r2SCAN with spin–orbit coupling run on Dy₂B₄C (space group Immm, no. 71), holes in the valence band (remark: The undoped crystal's own electrons and holes change the coefficient by 10 μV/K or more up to 10²¹ per cm³ at 300 K, up to 10²¹ at 600 K and up to 10²¹ at 900 K, and the second set's often at heavier doping and lower temperature too. Those values, of which some even have their sign reversed, hang on the overlap, and on giving electrons and holes the same relaxation time. r2SCAN can close a real gap) finished: Seebeck coefficient at 300 K (doping 1e+18 per cm³) = -4 μV/K, Seebeck coefficient at 300 K (doping 1e+19 per cm³) = -4 μV/K, Seebeck coefficient at 300 K (doping 1e+20 per cm³) = -4 μV/K, Seebeck coefficient at 300 K (doping 1e+21 per cm³) = -5 μV/K
r2SCAN with spin–orbit coupling run on Lu₂Si₂O₇ (space group C2/m, no. 12), holes in the valence band finished: Seebeck coefficient at 300 K (doping 1e+18 per cm³) = 720 μV/K, Seebeck coefficient at 300 K (doping 1e+19 per cm³) = 522 μV/K, Seebeck coefficient at 300 K (doping 1e+20 per cm³) = 328 μV/K, Seebeck coefficient at 300 K (doping 1e+21 per cm³) = 162 μV/K
r2SCAN with spin–orbit coupling run on Rb4Mg3H10 (space group Cmce), holes finished: Seebeck coefficient at 300 K (doping 1e+18 per cm³) = 637 μV/K, Seebeck coefficient at 300 K (doping 1e+19 per cm³) = 440 μV/K, Seebeck coefficient at 300 K (doping 1e+20 per cm³) = 249 μV/K, Seebeck coefficient at 300 K (doping 1e+21 per cm³) = 99 μV/K
r2SCAN with spin–orbit coupling run on LaInO3 (space group Imma), electrons finished: Seebeck coefficient at 300 K (doping 1e+18 per cm³) = -394 μV/K, Seebeck coefficient at 300 K (doping 1e+19 per cm³) = -204 μV/K, Seebeck coefficient at 300 K (doping 1e+20 per cm³) = -64 μV/K
r2SCAN with spin–orbit coupling run on Ca₂ZrO₄ (space group Pbam, no. 55), conduction electrons finished: Seebeck coefficient at 300 K (doping 1e+18 per cm³) = -513 μV/K, Seebeck coefficient at 300 K (doping 1e+19 per cm³) = -317 μV/K, Seebeck coefficient at 300 K (doping 1e+20 per cm³) = -143 μV/K, Seebeck coefficient at 300 K (doping 1e+21 per cm³) = -51 μV/K
HSE06 with spin–orbit coupling run on C₆H₈AgN₃O₂ (space group P2₁, no. 4), holes in the valence band (remark: The holes are so heavy that they may hop rather than move in bands, which the calculation assumes) finished: Seebeck coefficient at 300 K (doping 1e+18 per cm³) = 707 μV/K, Seebeck coefficient at 300 K (doping 1e+19 per cm³) = 509 μV/K, Seebeck coefficient at 300 K (doping 1e+20 per cm³) = 311 μV/K, Seebeck coefficient at 300 K (doping 1e+21 per cm³) = 120 μV/K
HSE06 with spin–orbit coupling run on Ba2AuSb (space group Fm-3m), holes finished: Seebeck coefficient at 300 K (doping 1e+18 per cm³) = 520 μV/K, Seebeck coefficient at 300 K (doping 1e+19 per cm³) = 323 μV/K, Seebeck coefficient at 300 K (doping 1e+20 per cm³) = 142 μV/K, Seebeck coefficient at 300 K (doping 1e+21 per cm³) = 59 μV/K
HSE06 with spin–orbit coupling run on inverse perovskite Sc₃AlC, holes in the valence band finished: Seebeck coefficient at 300 K (doping 1e+18 per cm³) = -30 μV/K, Seebeck coefficient at 300 K (doping 1e+19 per cm³) = -29 μV/K, Seebeck coefficient at 300 K (doping 1e+20 per cm³) = -19 μV/K, Seebeck coefficient at 300 K (doping 1e+21 per cm³) = 33 μV/K